Computed values

- amorphous Al2O3 film on amorphous SiO2, O atom (bonded to 3 Al at 1.75 to 1.88 Å; 5.2 Å into the amorphous Al2O3 from the interface) in a stack: PBEsol ΔSCF on HSE06 geometries (remark: atoms' shifts narrowly missed their lab check; one small model of the interface) O 1s chemical shift from the average binding energy in the bulk-like region of the amorphous Al2O3 -0.01 eV, O 1s binding energy shift without final-state screening, measured from the average line inside the amorphous Al2O3 0.07 eV, final-state part of the O 1s CLS (vs. a-Al2O3 interior mean) -0.08 eV
- aqueous cleavage of the Si-O bond of Si(CH3)3-OSi(OH)3 (a cluster model of a silylated oxide or low-k film) by water (helped by F⁻), explicit solvation by 3 extra waters, 1 molar etchant, direct channel, not via an adduct: PBE0-D3(BJ)/SMD//B3LYP-D4 (remark: this method missed its lab check) ΔG of the reactant complex vs. separated reactants (25 °C) 5.5 kJ mol⁻¹, Gibbs energy of the transition state relative to the separated reactants (Si-O forms, Si-O breaks and H transfer, 25 °C) 114.7 kJ/mol, relative free energy of the product complex (PC) at 25 °C, with the sum of the isolated reactants set to zero 19.7 kJ mol⁻¹
- Cu(111) (clean surface), surface Cu atom (bonded to 9 Cu, and to Cl of the adsorbate; 0.1 Å above the adsorbate-free surface's top heavy atom; one of 6 alike) beside reacted InCl3 (split into ClIn (on Cu) and 2 × Cl (on Cu)), surface concentration Γ = 1.14 nm⁻²: r2SCAN ΔSCF on r2SCAN+rVV10 geometries (remark: its lab check passed, but had no case like this; other products may be lower) EB(Cu 2p3/2) (EF = 0, calibrated to one experimental line) 932.56 eV, Cu 2p3/2 relative binding energy (substrate line set to zero) -0.25 eV, initial-state contribution to the substrate-referenced copper 2p3/2 binding-energy shift -0.36 eV, final-state contribution to the Cu 2p3/2 core-level shift relative to the substrate peak 0.11 eV
- aqueous Si(OH)3-NHCH3 + HF reaction (Si–N cleavage, SiCN cluster model), 3 additional explicit H₂O, etchant at 1 mol L⁻¹, associative reaction path: B3LYP-D4/C-PCM (remark: this method missed its lab check; ωB97M-V's Si-N barriers are far below those from measured etch rates) free energy difference at 25 °C between the two points that fix the ωB97M-V barrier (upper minus lower) 17.7 kJ mol⁻¹
- rock-salt ZrN (space group Fm-3m): r2SCAN + spin-orbit coupling (remark: not checked against measurements) (ħω_p)² 78.8 eV²
- formation of Al(N(CH3)2)3Br* and TaBr4* from Al(N(CH3)2)3* and TaBr5* on the Al termination of Al3Ta(110): harmonic transition-state theory on RPBE//rev-vdW-DF2 200 °C forward rate constant per site at unit coverages, log10(k/s⁻¹) 0.3, 300 °C forward rate constant per site at unit coverages, log10(k/s⁻¹) 2.6, 400 °C forward rate constant per site at unit coverages, log10(k/s⁻¹) 4.2, 300 °C reverse rate constant per site at unit coverages, log10(k/s⁻¹) -0.7
- Li atom dissolved interstitially in amorphous Ta4N5, largest interstitial voids as initial sites, relaxed, arithmetic mean over sites: PBEsol on r2SCAN geometries (remark: not checked against measurements; a learned potential made the glass; the glass settled further at some sites) insertion energy relative to bulk Li -1.18 eV
- solid LaF3 (space group P-3c1), etch reaction LaF3(s) + 3 H(Me2amd)(g) → La(Me2amd)3(g) + 3 HF(g) (Me2amd = N,N'-dimethylacetamidinate): RPBE//r2SCAN+rVV10 (remark: only r2SCAN+rVV10 has a lab check's verdict) overall reaction energy, normalized per atom removed 4.72 eV
- α-cristobalite SiO2(101) surface with 4.9 single silanol groups per nm², surface O atom (bonded to Si, and to Hf of the adsorbate; 0.3 Å below the adsorbate-free surface's top heavy atom) beside the adsorbed product of the step O-H* + Hf(MeCp)2Me(OMe) → O-Hf(MeCp)Me(OMe)* + MeCpH, surface concentration Γ = 0.61 nm⁻²: r2SCAN+rVV10 (remark: the product may have lower forms) d(O–Si) 1.60 angstrom, oxygen–hafnium bond distance to the adsorbate 1.95 angstrom
- gaseous Ga(NMe2), name: (dimethylamido)gallium: ωB97M-V//ωB97X-D3(BJ) (remark: not checked against measurements) AIE 7.37 eV
- two-atom system of uncharged Al and Rh in free space, lowest electronic state found, relative to the separated-atom limit: scalar-relativistic PBE0 (remark: not checked against measurements) V(r = 1.1 Å) 57.83 eV, V(r = 1.2 Å) 34.80 eV, V(r = 1.3 Å) 20.49 eV, V(r = 1.4 Å) 11.52 eV, V(r = 1.5 Å) 5.851 eV, V(r = 1.6 Å) 2.247 eV
- gaseous FeBr(CO)3⁺, quintet, cation of: bromotricarbonyliron: PBE0-D3(BJ)//ωB97X-D3(BJ) ΔE(quintet → triplet) excluding zero-point energy 0.31 eV
- gaseous RuOF4: ωB97M-V//PBE0-D3(BJ) ground-state spin multiplicity 1
- step in which adsorbed Ir(CH2CHCH2)(CO)3 and adsorbed H react to give adsorbed Ir(CO)3 and adsorbed CH3CHCH2 on Ir(211): r2SCAN+rVV10//rev-vdW-DF2 (remark: the same calculation in rev-vdW-DF2 missed its lab check; a lower minimum lies just before the saddle; only an estimate, as no saddle converged) activation energy Ea (reference: reactants adsorbed separately) 0.71 eV
- monoclinic ZrO2, K_i defect: DD-RSH-CAM (remark: a lower state may be missing; the carriers may be the host's own; a further charge may be stable; this method missed its lab check) most positive stable charge state 1 e, lowest stable charge state q 0.00 e
- atomic H adsorbed on bare cubic TaN(100), distorted, coverage 0.65 per nm²: RPBE (remark: the same calculation in r2SCAN+rVV10 missed its lab check; distant slab atoms move, so it may depend on the cell's size; the thin slab distorts; the surface is metastable, as it has a lower form) binding energy to the surface (negative if bound) -2.64 eV, adsorption energy using one-half the total energy of free H2 as the zero -0.35 eV
- Al-doped HfO2/SiO2 dielectric stack on the (001) surface of silicon, O atom (bonded to 1 Si at 1.63 Å, 1 Al at 1.82 Å and 1 Hf at 2.23 Å; 0.2 Å into the amorphous HfO2 from the SiO2/HfO2 interface nearest the channel's lower face) in a stack: HSE06 (remark: one small model of the interface) ground-state IAO charge of O -0.91 e
- interstitial O in a stack of amorphous HfO2 between TaN(001) electrodes with 4.8 more O per nm², 3.2 Å inside the electrode from interface 1, 8.0×10¹³ per cm²: HSE06 (remark: one site in one model) oxygen Bader charge -1.30 e
- interface model of orthorhombic Hf0.5Zr0.5O2(100) on a-SiO2, Hf atom (bonded to 7 O at 2.02 to 2.25 Å; 6.4 Å into the orthorhombic Hf0.5Zr0.5O2 from the interface) in a stack: r2SCAN ΔSCF on HSE06 geometries (remark: atoms' shifts narrowly missed their lab check; one small model of the interface; the alloy is an ordered stand-in; the frozen core made Hf's shifts 21% too large in test molecules) Hf 4f XPS chemical shift referenced to the mean line in the interior of the orthorhombic Hf0.5Zr0.5O2 -0.01 eV
- CHNH2/TiSi(210) adsorption system (Si-terminated surface, crystal axes chosen so that b < c < a): r2SCAN+rVV10//rev-vdW-DF2 (remark: the same calculation in rev-vdW-DF2 missed its lab check) E_form (ref. CH4(g), NH3(g), H2(g)) 0.73 eV
- F-terminated wurtzite ZnO(10-10) with 11.9 F/nm², ligand transfer F* + GaCl3 → Cl* + GaFCl2, which hands Cl to a top Zn atom (originally bonded to 4 F and 1 O), 1.34 nm² slab cell: r2SCAN+rVV10 (remark: the surface is metastable, as it has a lower form) transition-state Bader charge of the reacting F atom -0.78 e, transition-state Bader charge of the reacting Ga atom 1.82 e, transition-state Bader charge of the reacting Cl atom -0.57 e
- monoclinic HfO2, Nb_Hf defect, charge -1, spin 1, about C1 symmetry, nucleus: Hf with 7 O at 2.06 to 2.25 Å, 3.38 Å from the atom with the most spin: PBEsol on HSE06 geometries (remark: hardly checked against measurements for such a metal; the isotropic part lacks core polarization) ¹⁷⁷Hf isotropic hyperfine parameter a_iso 5.40 MHz, ¹⁷⁷Hf dipolar HFC A_dip (A∥ = A_iso + 2A_dip) 0.35 MHz
- an isolated pair of neutral Mg and I atoms, lowest electronic state found, relative to the separate atoms: scalar-relativistic CCSD(T) (remark: not checked against measurements) V(r = 1.8 Å) 4.358 eV, V(r = 2 Å) 0.539 eV, V(r = 2.2 Å) -1.250 eV, V(r = 2.4 Å) -1.945 eV
- antipolar orthorhombic (Pbca) Hf0.5Zr0.5O2 with Y on 6.25% of the cation sites and compensating vacancies on 1.56% of the O sites, clamped to the polar phase's (001) plane at +1% biaxial strain, in its own lowest orientation, one quasi-random Hf15Zr15Y2O63 cell: r2SCAN+rVV10 (remark: not checked against measurements) relative energy with respect to the ferroelectric Pca2_1 film -16.1 meV per formula unit
- 4H-SiC (space group #186), P_Si-H_i, 4H polytype, charge +1, spin 1/2, on the hexagonal site of Si, about C3v symmetry, nucleus: Si with 4 C at 1.86 to 1.93 Å, 2.65 Å from the atom with the most spin, mean of 3 alike: DD-PBE0 on HSE06 geometries (remark: this charge is never the stable one) net spin within the atom's Voronoi cell 0.034 electrons
- amorphous mixed oxide of indium, gallium and zinc in the atomic proportions 1:3:6, O atom (bonded to 1 Ga and 3 Zn; 2.78 Å from the defect) at an O vacancy holding one H (charge +1; as H on metal; the missing O was bonded to 2 Ga and 1 Zn; nearest metals Ga at 1.8 Å, Zn at 2.3 Å, Ga at 2.3 Å, Zn at 3.1 Å and Ga at 3.1 Å): r2SCAN (remark: such values missed their lab check; a learned potential made the glass) C_Q(¹⁷O) 2.15 MHz, ηQ 0.83
- diamond cubic Si (space group Fd-3m), interstitial Zn, charge +1, 1 unpaired electron, no free-carrier scattering, 1e20 defects/cm³: PBEsol (partly with r2SCAN force constants) + T-matrix and Boltzmann transport (remark: the same calculation in r2SCAN missed its lab check on dopants that give free carriers; leaves out scattering by the defect's spin or reorientation) average inverse relaxation time for phonon-defect scattering at 1 THz (force-constant change ΔK only) 0.019 ns⁻¹, average inverse relaxation time for phonon-defect scattering at 1.5 THz (force-constant change ΔK only) 0.11 ns⁻¹, average inverse relaxation time for phonon-defect scattering at 2 THz (force-constant change ΔK only) 0.44 ns⁻¹, average inverse relaxation time for phonon-defect scattering at 3 THz (force-constant change ΔK only) 32 ns⁻¹, average inverse relaxation time for phonon-defect scattering at 4 THz (force-constant change ΔK only) 29 ns⁻¹, average inverse relaxation time for phonon-defect scattering at 6 THz (force-constant change ΔK only) 45 ns⁻¹
- cubic NiAl (space group #221), free-standing (100) slab, 0.43 nm thick,, atomic layers: 3, termination: Al on both faces: PBEsol on rescaled r2SCAN geometries DOS at EF 0.581 states/(eV atom)
- pristine CoSi2(111) terminated by a complete Si–Co–Si triple layer, C atom (bonded to 2 H, O and C; one of 4 alike) of intact adsorbed Si(OEt)4, surface concentration Γ = 0.91 nm⁻²: RPBE ΔSCF on r2SCAN+rVV10 geometries (remark: its lab check passed, but had no case like this) EB(C 1s) (EF = 0, calibrated to one experimental line) 286.34 eV
- Si-O bond-breaking step in the wet etch of Si(OSiH3)2(CH3)-OSiH3 (low-k organosilicate glass cluster model) by aqueous HF with HCl, extra explicit H2O: 3, etchant: 1 mol/L, preassociated, mechanism: associative: ωB97M-V/SMD//B3LYP-D4 (remark: this method missed its lab check; the change with temperature is unreliable) ΔG‡(80 °C, largest rise from reactants or any earlier minimum) 86.1 kJ mol⁻¹, log10 of the pseudo-first-order Eyring rate constant per bond in s⁻¹ at 80 °C and 1 mol/L preassociated etchant 0.1
- Σ9 (221)[1-10] symmetric tilt grain boundary in CsCl-type IrAl: PBEsol + spin-orbit coupling + Landauer transport (remark: the same calculation in r2SCAN missed its lab check on pure metals' clean boundaries; may not be converged) resistance-area product 5.96 fΩ m², mean electron reflection probability 64.6 %, areal Landauer conductance 0.1084 ×10¹⁵ S/m²
- Ti (space group P63/mmc), I2 stacking fault on (0001), under 3% compressive strain along the plane's normal, counting the work against that constant stress: r2SCAN (remark: not checked against measurements) fault energy per unit area 395 mJ/m²